DFT results

K4CrO4(NO3)2 (space group P21/c)
functional: r2SCAN meta-GGA
average partial charge on potassium by Bader partitioning: 0.89 e
average partial charge on chromium by Bader partitioning: 2.16 e
average partial charge on nitrogen by Bader partitioning: 0.89 e
average partial charge on oxygen by Bader partitioning: -0.75 e